DFT results

When I-exchanged Ge(111):H (one H per top Ge atom) with 0.8 H per nm² converted to I (A = 1.25 nm² per surface cell) is calculated with HSE06//r2SCAN+rVV10 (remark: r2SCAN+rVV10 missed its lab check on level shifts), the slab VBM vs. vacuum is -4.97 eV and the LUMO level of the slab relative to vacuum is -3.80 eV.
When a Hf atom (in C7H14HfN3; bonded to 3 N and 5 C, and to N of the surface) of the adsorbed product of the step N-Hf(C5H5)(NMe2)2* + N2H4 → N-Hf(C5H5)(NMe2)(NHNH2)* + HNMe2 (earlier: HfCp(NMe2)3 binds at N-H and loses NMe2 as HNMe2) on β-Si3N4(0001) with 6.0 NH2 and 6.0 NH per nm² (coverage 0.67 per nm²) is calculated with r2SCAN on r2SCAN+rVV10 geometries (remark: the product may have lower forms), the net Bader charge of the hafnium atom in the ground state is 2.33 e, the atoms-in-molecules (AIM) charge on Hf with the core vacancy present and its charge counted is 2.31 e and the increase in the adsorbate's Bader electron population with the core hole (an overestimate of the charge transfer) is 0.29.
We ran r2SCAN+rVV10 on the etch step (*Si)2(*SiH)SiBr + HBr(g) → (*Si)2SiBr2 + *SiH2 (HBr breaking the Si-Si dimer bond) on Si(100)-2×1 with the dangling bond of every dimer atom saturated by one H (1.18 nm² slab model) and found that its length of the newly formed Si–Br bond in the product is 2.24 Å and its length of the newly formed Si–H bond in the product is 1.48 Å.
When an In atom (bonded to 6 O; 3.36 Å from the defect) at interstitial H (charge -1; as H on metal; nearest metals Zn at 1.6 Å, In at 1.8 Å, In at 3.4 Å, In at 3.4 Å and Zn at 3.4 Å) in amorphous InGaZnO4 quenched at 3 K/ps is calculated with LAK on r2SCAN geometries (remark: such values missed their lab check, which had only other elements; a learned potential made the glass; usually not the lowest form at this charge; includes a lasting rearrangement of the glass; the sign means little, as η is near 1), the ¹¹⁵In quadrupolar coupling constant C_Q is -207 MHz.
When the dissociative attachment process e + CFClBr → F⁻ + CClBr in the gas phase is calculated with CCSD(T)//ωB97X-D3(BJ) (remark: not checked against measurements), the 0 K thermochemical threshold energy is 0.75 eV.
We ran ωB97X-D3(BJ) on the bimolecular gas-phase O-transfer step from WO3 + CO to WO2 + CO2 and found that its C-O distance (new bond, second product) is 1.16 Å, its Mayer bond index for the C-O bond formed in the second product is 2.11 and its Hirshfeld atomic charge of C in the second reaction product is 0.35 e.
We ran HSE06 + transition-state theory with a kT/h prefactor on an O vacancy near the interface of HfO2 on SiO2 on Si(001) (0.1 Å into the amorphous HfO2 from interface 2, the first interface of SiO2 with HfO2, total charge +1, reaction: H in the O vacancy → the vacancy + H on a nearby anion) (remark: one path at one site in one model; the products have a lower arrangement; not checked against measurements) and found that its log10 k_−1 (k_−1 in s⁻¹, reverse step, ZPE-corrected) at 125 °C is 7.0 and its log10 k_−1 (k_−1 in s⁻¹, reverse step, ZPE-corrected) at 400 °C is 9.7.
We ran transition-state theory on optB88-vdW//r2SCAN+rVV10 on the reaction [C2H5O]* + Ru(chd)(CO)3 → [C2H5O]Ru(chd)(CO)2* + CO (Ru(chd)(CO)3 = tricarbonyl(1,3-cyclohexadiene)ruthenium) at a full inhibitor layer of ethanol (bound by EtOH → C2H5O* + ½ H2; 5.7 per nm²) on bare Ru(0001) (1.57 nm² cell, gas at 10 Pa) (remark: not checked against measurements; from a constrained structure, not a true saddle; the top may be a constrained point on the way into the layer; with estimated vibrations) and found that its lg(k/s⁻¹) for the reaction starting from the adsorbed state, 250 °C is -13.8.
When the reaction O-H* + EtI → O-C2H5* + HI (EtI = iodoethane) on amorphous HfO2 with 6.7×10¹⁴ OH/cm² (slab cell with a surface area of 1.19 nm²) is calculated with r2SCAN+rVV10 (remark: one patch of a glass that a learned potential made), the length of the new C-O bond in the product is 1.40 Å.
When Al substituting for Hf at the 180° domain wall on (110) in ferroelectric orthorhombic (Pca2_1) Hf0.5Zr0.5O2 (with the tetragonal pattern reversed and the polar layers in register, cations ordered in planes that alternate along c, charge -1, defect at (0.5, 0.5, 0) of the non-polar parent's cell, one defect per 74 Å² of wall, wall moving with oxygen crossing the cation plane) is calculated with HSE06 on r2SCAN+rVV10 geometries (remark: not checked against measurements; depends on the cell's width; uncorrected for its images' field, which can attract the wall), the easier-direction activation barrier for a domain-wall step across the defect is 0.298 eV, the energy barrier for the domain wall to step through the defect in the harder direction is 0.583 eV, the largest overall uphill energy for the domain wall to get past the defect, easier of the two directions is 0.558 eV and the Ea for domain-wall motion past the defect (overall, hard direction) is 0.684 eV.
When the gas-phase ion-pair formation e⁻ + SeCl(NMe2) → SeCl⁻ + NMe2⁺ + e⁻ is calculated with r2SCAN-D4//ωB97X-D3(BJ) (remark: not checked against measurements; a ground state's spin is unsure; the ion is taken intact, though it has a lower isomer), the 0 K thermochemical threshold energy is 8.46 eV.
When one Cl2 molecule on free-standing graphene with a six-atom hole (one ring) whose 6 rim atoms are replaced by O (in its well within the opening) is calculated with r2SCAN+rVV10, the perpendicular distance d of the centre of mass from the sheet's central plane is 0.01 Å, the in-plane distance from the molecule's centre of mass to the defect centre is 0.00 Å, the acute angle between the molecule's axis and the sheet's normal is 0 degrees, the net Bader charge on the molecule is 0.02 e, the d_min(Cl_mol–O_sheet) is 3.01 Å and the Cl-Cl bond length in the molecule is 1.977 Å.
We ran LAK on Zr5InPb3 in P63/mcm (r2SCAN structure) and found that its ρλ along the a axis at constant λ is 36.9 ×10⁻¹⁶ Ω m², its product of bulk resistivity and electron mean free path for current along c, with constant mean free path is 14.8 ×10⁻¹⁶ Ω m² and its constant-mean-free-path ρλ (harmonic mean over the three principal axes) is 24.7 ×10⁻¹⁶ Ω m².
We ran rev-vdW-DF2 on substitutional point defect Cl_N in an unsupported h-BN monolayer (remark: depends on the cell's size; a lower bound, as the guest's own compounds aren't counted; not checked against measurements) and found that its E^f(q = 0) at the B-rich limit, Cl chemical potential set by gaseous Cl2 is 1.91 eV and its E^f(q = 0) at the N-rich limit, Cl chemical potential set by gaseous Cl2 is 4.46 eV.
We ran r2SCAN-D4//ωB97X-D3(BJ) on the gas-phase ion-pair formation e⁻ + BCl2(NH2) → BCl(NH2)⁺ + Cl⁻ + e⁻ (remark: not checked against measurements) and found that its 0 K thermochemical threshold energy is 8.44 eV.
We ran PBEsol + Boltzmann transport with a constant relaxation time on Zr5Sn3N (zirconium tin nitride) in P6_3/mcm, hexagonal (structure optimized with r2SCAN) (remark: the same calculation in r2SCAN missed its lab check on Hall coefficients for a constant mean free path) and found that its ordinary Hall effect (OHE) coefficient in a weak a-axis magnetic field at 295 K (negative for electrons) is 1.30 ×10⁻¹⁰ m³/C, its low-field ordinary RH (295 K, H ∥ c) is 0.165 ×10⁻¹⁰ m³/C and its direction-averaged initial slope dρ_H/dB of the ordinary Hall resistivity at 295 K (negative if electron-like) is 0.925 ×10⁻¹⁰ m³/C.